Task: estimate the HSE06 result for Cd substituting for Sn in Ca2SnO4 (Pbam) (1 in 4).
Answer: energy of substitution 5.87 eV

Q: What does HSE06 give for CaCdPH(11-20) (P6_3mc) (t_film = 6.3 Å)?
A: The surface energy per unit area is 0.72 J/m2.

Task: estimate the HSE06+D3(BJ) result for a two-dimensional (2D) nanosheet of Nb2CSe2 (P-3m1) (2-layer slab).
Answer: average DOS within approximately ±0.2 eV of the Fermi level 0.170 states/eV per atom

Q: What does rev-vdW-DF2 give for Al3InBr12 (C2)?
A: The electron effective mass m* is 0.71 m_0.

Task: estimate the r2SCANh result for Co2Se2BrCl (P-1).
Answer: theoretical energy band gap 1.87 eV

Q: What does SCAN give for neutral interstitial fluorine (F_{i}) in Cs2TcF6 (P-3m1) (supercell size: 27 atoms)?
A: The average DOS within approximately ±0.4 eV of the Fermi level is 0.798 states/eV per atom.

Q: What does rev-vdW-DF2 give for ordered W0.75Mo0.25SeTe (Pm)?
A: The formation energy per atom is -0.29 eV/atom.

Q: What does r2SCAN give for MoRu2Ni2(110) (I4mm) (t_film = 7.4 Å)?
A: The WF is 4.77 eV.

Q: What does HSE06 give for Rb3BAs2(110) (C2/c) (t_film = 13.0 Å)?
A: The theoretical energy band gap is 1.65 eV.

Q: What does HSE06 give for gallium on the boron site (Ga_{B}) (site 1 of 3) in yttrium tetraboride (P4/mbm) (substitution level 1/32)?
A: The average DOS within approximately ±0.4 eV of the Fermi level is 0.104 states/eV per atom.

Task: estimate the r2SCAN result for mercury on the aluminum site (Hg_{Al}) in Mg3ZnAl3 (P6_3/m) (substitution level 1/12).
Answer: energy of substitution -0.06 eV

Q: What does MACE-MPA-0 (machine-learned potential) give for Ca4Cu2S5O (C2/m)?
A: The Hill-averaged shear modulus G_H is 26.28 GPa, the Young's modulus E in the Hill approximation is 69.02 GPa, the highest Γ-point phonon frequency of the simulation cell is 419.0 cm-1, the ν_H is 0.313, the isotropic aggregate V_P is 5.456 km/s and the polycrystalline transverse sound velocity is 2.846 km/s.

Q: What does HSE06 give for VCr7 (I4/mmm)?
A: The average DOS within approximately ±0.2 eV of the Fermi level is 0.418 states/eV per atom.

Q: What does r2SCAN give for B2 GdCu(110) (t_film = 9.7 Å)?
A: The WF is 3.11 eV.

Q: What does r2SCAN give for ScTaCo2Bi2(010) (Pmn2_1) (t_film = 8.6 Å)?
A: The surface energy per unit area is 1.78 J/m2.

Q: What does HSE06 give for BaPdAgZn(11-20) (R3m) (t_film = 4.5 Å)?
A: The WF is 3.26 eV.

Q: What does r2SCAN+rVV10 give for scandium on the tantalum site (Sc_{Ta}) in M'-yttrium tantalate (P2/c) (substitution level 1/4)?
A: The total magnetization of the cell is 2 Bohr magnetons and the highest spin magnetic moment among all atomic sites is 0.707 Bohr magnetons.

Task: estimate the LAK result for Pb substituting for Ge in Mg3PtAl3Ge2 (P-62m) (1 in 6) (remark: doubtful: it includes the strain energy of another functional's geometry).
Answer: energy of substitution 1.35 eV

Q: What does r2SCAN give for TiIrAl2(100) (I-4m2) (t_film = 5.8 Å)?
A: The surface energy per unit area is 1.99 J/m2.

Task: estimate the HISS+SOC result for ordered Mg0.4Cd0.6S0.2Te0.8(010) (Cm) (t_film = 6.7 Å).
Answer: theoretical energy band gap 2.85 eV

Task: estimate the mBEEF result for nitrogen on the sulfur site (N_{S}) (site 1 of 2) in Y4CS3 (I4/mmm) (substitution level 1/12) (remark: doubtful: it includes the strain energy of another functional's geometry).
Answer: energy of substitution 1.39 eV

Task: estimate the PET-MAD-S 1.6 (machine-learned potential) result for Ba6Mg6As5PH6 (P31m).
Answer: Hill-averaged shear modulus G_H 26.15 GPa, Young's modulus E in the Hill approximation 64.10 GPa, highest Γ-point phonon frequency of the simulation cell 1156 cm-1, E_mix (ref. BaMgAsH and BaMgPH, both P3m1) 0.200 meV/atom, ν_H 0.226 and isotropic aggregate V_P 4.161 km/s

Q: What does r2SCAN+SOC give for IrSn (P-3m1)?
A: The average DOS within approximately ±0.4 eV of the Fermi level is 0.446 states/eV per atom.

Q: What does HSE06 give for a (100) film of HfMo2Ga2 (about 10 Å thick (on the ordered crystal's own axes), with Sn for the outermost Ga)?
A: The WF is 4.43 eV.

Task: estimate the BEEF-vdW result for RhCo3 (P6_3/mmc).
Answer: average DOS within approximately ±0.4 eV of the Fermi level 1.089 states/eV per atom, spin polarization ratio near the Fermi energy -37.35 % and highest spin magnetic moment among all atomic sites 1.776 Bohr magnetons

Q: What does r2SCAN give for Tl4InI5(010) (Immm) (t_film = 10.3 Å)?
A: The theoretical energy band gap is 2.46 eV.

Task: estimate the v2-sregTM result for a film, in (10-10) orientation, of Mg6La2Ge3 (roughly 7 angstroms thick, using the ordered phase's crystallographic axes, outermost germanium atoms replaced by lead).
Answer: average DOS within approximately ±0.2 eV of the Fermi level 0.587 states/eV per atom

Q: What does PBEsol give for HfTeH2 (R3m)?
A: The bulk modulus is 99 GPa.

Q: What does MS-PBEl give for ordered Mo0.5W0.5IrRh3Ni3 (I-42m) (remark: doubtful: it includes the strain energy of another functional's geometry)?
A: The E_mix (ref. MoIrRh3Ni3 and WIrRh3Ni3, both P-4m2) is -4.053 meV/atom.

Q: What does r2SCAN give for a neutral Mo vacancy (next to 8 Mo) in TiNb2Mo3 (Cmm2) (24-atom cell, from the pure elements)?
A: The E_form is 3.67 eV.

Task: estimate the LDA result for Hf5In(10-10) (P-62m) (t_film = 18.8 Å).
Answer: WF 2.94 eV

Task: estimate the r2SCAN result for Ti2Pd3(010) (Cmcm) (t_film = 4.7 Å).
Answer: WF 4.37 eV